Within PBEsol, Hf5ZrO3 (space group P31m) is found to have an elastic modulus C33 of 318.1 GPa, an elastic modulus C44 of 113.5 GPa, a Hill-averaged Poisson ratio of 0.260, a longitudinal wave speed cL in a polycrystal of 5.115 km/s, a vt (polycrystal) of 2.913 km/s and a Debye temperature derived from elastic moduli of 389.6 K.